Calculated properties

Q: What does HISS give for interstitial beryllium (Be_i) in diamond cubic silicon (space group Fd-3m, no. 227) (total magnetic moment 1 μB for q = +1 and 0 μB for q = 0, metastable configuration at q = 0) (remark: such values missed their lab check)?
A: The emission FWHM at 0 K for electron capture in charge state +1 is 0.08 eV and the photoluminescence linewidth at 0 K for recombination of a valence-band hole with the defect in charge state 0 is 0.09 eV.

Task: estimate the HSE06//r2SCAN+rVV10 result for the removal of one surface atom as CCl4(g) on OH/4H-SiC(0001) (one adsorbate on each top Si) after OH → Cl substitution at 6.1 nm⁻² (0.98 nm² surface cell) (remark: not checked against measurements; an upper bound; on the hexagonally stacked one of this polytype's two terraces; the starting surface has a lower form).
Answer: E_removal (easiest site found, any ligands from the surface) 13.03 eV

Q: What does ωB97M-V//ωB97X-D3(BJ) give for gaseous OsF2⁻ (anion of: osmium difluoride)?
A: The spin multiplicity of the ground state is 4.

Task: estimate the r²SCAN result for an ordered alloy formed by replacing 1 out of every 2 Al atoms with Sc in aluminum nitride (space group P63mc, no. 186) (B4 (wurtzite) lattice, electrically neutral P3m1 cell of AlScN2, layered ordering with all-Sc (0001) planes, [-12-10] shear deformation on (10-10), all other stresses held at zero).
Answer: shear component of the Cauchy stress at an imposed shear strain of 1.4% 1.10 GPa, shear component of the Cauchy stress at an imposed shear strain of 3.5% 2.72 GPa, shear component of the Cauchy stress at an imposed shear strain of 7% 5.14 GPa, shear component of the Cauchy stress at an imposed shear strain of 10.5% 6.99 GPa, shear component of the Cauchy stress at an imposed shear strain of 14% 8.11 GPa and shear component of the Cauchy stress at an imposed shear strain of 16.5% 8.36 GPa

Task: estimate the GGA-PBEsol result for Al4 Ni1 Y1 (space group Cmcm, no. 63) (r²SCAN geometry, a < c < b setting).
Answer: mean Fermi velocity vF 6.06 ×10⁵ m/s

Task: estimate the RPBE ΔSCF on r2SCAN+rVV10 geometries result for an N atom (bonded to 2 H and N; donating an H bond to O) of intact adsorbed N2H4 on Ir(111), with a quarter layer of O in fcc hollows (2×2) (coverage 0.98 per nm²).
Answer: N 1s core-level binding energy (CLBE, Fermi-level reference, aligned to one measured peak) 399.38 eV

Task: estimate the transition-state theory on optB88-vdW//r2SCAN+rVV10 result for the reaction O-H* + Ru(acac)3 → O-Ru(acac)2* + Hacac (Ru(acac)3 = tris(acetylacetonato)ruthenium) at a full inhibitor layer of (dimethylamino)trimethylsilane (bound by SiMe3(NMe2) + H* → SiC3H9* + C2H7N; 2.8 per nm²), less one molecule per cell, on OH-terminated amorphous SiO2 (4.1 OH nm⁻²) (surface cell area 1.45 nm², p = 10 Pa) (remark: not checked against measurements; crowded by its periodic images; from a constrained structure, not a true saddle; one patch of a glass that a learned potential made; the slab has a lower form; the top may be a constrained point on the way into the layer; with estimated vibrations).
Answer: common logarithm of the net per-site reaction rate in s⁻¹ at 150 °C, competition from other reactions ignored -13.6, common logarithm of the net per-site reaction rate in s⁻¹ at 250 °C, competition from other reactions ignored -12.0 and common logarithm of the net per-site reaction rate in s⁻¹ at 350 °C, competition from other reactions ignored -10.8

Task: estimate the r2SCAN ΔSCF result for a Ga atom (neighbours O at 1.83, 1.84 and 1.86 Å; H at 1.60 Å; nearest metal Zn at 2.87 Å; 1.6 Å from the defect) at an O vacancy holding one H (charge +1; as H on metal; the missing O was bonded to 1 In, 1 Ga and 1 Zn; nearest metals Ga at 1.7 Å, Zn at 2.1 Å, In at 2.3 Å, Zn at 2.8 Å and Zn at 3.0 Å) in amorphous InGaZnO4 (a-InGaZnO4) (remark: not checked against measurements; a learned potential made the glass; without the cell's charged background, about 0.2 eV higher per unit of positive charge).
Answer: core-electron binding energy shift ΔCEBE of Ga 2p from the Ga mean in the defect-free film 0.08 eV

Q: What does rev-vdW-DF2 give for C3 Nb4 (space group Pm-3m, no. 221) (remark: has imaginary modes)?
A: The ω_max (no LO–TO splitting) is 662 cm^-1, the zero-point energy is 0.063 eV atom⁻¹ and the molar vibrational entropy at 298 K (per mole of formula units) is 155.2 J/(mol K).

Task: estimate the r²SCAN result for a freestanding 4.97-nm-thick (0001)-oriented thin film of osmium (space group P63/mmc, no. 194) (23-layer slab) (remark: not checked against measurements).
Answer: energy per atom relative to the bulk crystal at 0 K 0.113 eV atom⁻¹ and excess energy per unit nominal surface area at 0 K 3.19 J/m²

Q: What does r²SCAN give for an O vacancy holding one H in amorphous Sn-Zn oxide (Sn:Zn = 1:2) (charge -1, with H bonded to Zn at 1.76 Å, Sn at 1.79 Å, and 2.56 Å from the nearest O) (remark: a learned potential made the glass; this method's wavenumbers just missed their lab check)?
A: The highest harmonic wavenumber of H is 1752 cm^-1 and the Bader atomic charge of H is -0.46 e.

Q: What does HSE give for a carbon-on-oxygen substitution (C_O) in monoclinic gallium(III) oxide (3-fold Ga-coordinated O site, mean distance 1.91 Å, total magnetic moment 1 μB for q = +3 and 0 μB for q = +2, metastable configuration for q = +2) (remark: it has rearranged away from the named sites; one charge is never the lowest (negative U); the host also self-traps holes; such energies were too low in their lab check)?
A: The vertical emission energy for radiative hole capture at charge state +2 is 0.94 eV and the vertical optical ionization energy, hole to the valence band, initial charge state +3 is 4.15 eV.

Task: estimate the transition-state theory on optB88-vdW//r2SCAN+rVV10 result for the reaction Mo(MeCp)(CO)2(NO) → O* + C8H7MoNO2* (Mo(MeCp)(CO)2(NO) = dicarbonyl(methylcyclopentadienyl)(nitrosyl)molybdenum) at a full inhibitor layer of acetic acid (bound by AcOH → C2H3O* + O* + ½ H2; 3.9 per nm²) on bare Mo(110) (1.54 nm² cell, gas at 10 Pa) (remark: not checked against measurements; from a constrained structure, not a true saddle; with estimated vibrations).
Answer: log10(k_rev/s⁻¹) at 250 °C -9.7 and decadic logarithm of the reaction probability per incident molecule at 250 °C 0.0

Task: estimate the CCSD(T)//ωB97X-D3(BJ) result for gaseous Rh(CO)(NO) (name: carbonyl(nitrosyl)rhodium) (remark: not checked against measurements; spin-contaminated).
Answer: vertical ionisation energy (VIE) 8.82 eV

Q: What does scalar-relativistic r2SCAN give for an isolated neutral Br–In atom pair (for the lowest state found, signed by the polarity of the indium end)?
A: The dipole moment at R = 1.3 Å is -2.21 D, the dipole moment at R = 1.4 Å is -2.25 D, the dipole moment at R = 1.5 Å is -2.19 D, the dipole moment at R = 1.6 Å is -2.02 D, the dipole moment at R = 1.8 Å is -1.35 D and the dipole moment at R = 2 Å is -0.33 D.

Task: estimate the r2SCAN+rVV10 result for the Ir cluster of 3 atoms on β-Si3N4(10-10) carrying 4.5 NH2/nm² and 4.5 NH/nm² (most stable configuration found, no reaction with the surface) (remark: this method missed its lab check; may include a change of the surface itself; rests on an intact structure that is metastable against reacting with the surface).
Answer: energy per atom relative to the bulk metal 3.43 eV and binding energy per atom relative to free atoms (positive = bound) 4.15 eV